Calculated properties

Calculations on Cs2WBr4F2 [C2/m] with DFT-HSE06 yield a largest absolute integrated magnetization in any W atomic sphere of 0.85 μB.

With DFT-HSE06, we obtain for Rb2NaMoCl6 [Fm-3m] a largest absolute integrated magnetization in any Mo atomic sphere of 2.09 μB.

Calculations on Li2Ti3S6 [C2/m] with DFT-HSE06 yield a largest absolute integrated magnetization in any Ti atomic sphere of 0.70 μB.

Calculations on Cu2V3Sb(PO4)6 [P1] with DFT-HSE06 yield a largest absolute integrated magnetization in any V atomic sphere of 1.51 μB and a largest absolute integrated magnetization in any Cu atomic sphere of 0.78 μB.